Simulation summary

MACE-MPA-0 (machine-learned potential) predicts that RuCoNiSi6 in P3m1, No. 156 has a formation energy of -0.39 eV per atom.
PBEsol gives TiMo6 in Fmmm, No. 69 ((010) plane strained biaxially by -2.4%) (remark: doubtful) an energy relative to the unstrained cell of 24.44 meV/atom.
PBE predicts that Ga3AlO6 in R3 has a lattice constant a of 5.001 Å, a lattice constant c of 13.50 Å, a density of 5.659 g/cm³ and a mean distance to the nearest neighbour of 1.927 Å.
PET-OMat-S (machine-learned potential) predicts that CoFePt3Ni3 in P-4m2, No. 115 has a shear modulus (Hill average) of 85.73 GPa, a Young's modulus (Hill average) of 221.4 GPa, an elastic constant C11 of 245.8 GPa, an elastic constant C12 of 145.8 GPa, an elastic constant C13 of 135.9 GPa and an elastic constant C33 of 265.3 GPa.
GFN1-xTB (tight binding) predicts that Al4NPAs2 in I-4, No. 82 has an elastic constant C44 of 47.97 GPa, a Poisson's ratio (Hill average) of 0.296, a Vickers hardness (empirical estimate) of 5.303 GPa, a longitudinal speed of sound in a polycrystal of 5.990 km/s, a transverse speed of sound in a polycrystal of 3.226 km/s and an elastic Debye temperature of 404.5 K.
PBE gives MnAl2Te4 in I-42m a volume of 32.0 Å³ per atom.
mBJ gives CdSbInS4 in I-4, No. 82 (in the CdSbGaS4 lattice) a theoretical band gap of 0.79 eV.
LDA gives ordered CdS0.2Te0.8 in R3m, No. 160 (remark: doubtful: the gap is so narrow that the bands may be inverted) a hole mass (harmonic mean over directions) of 0.116 m_e.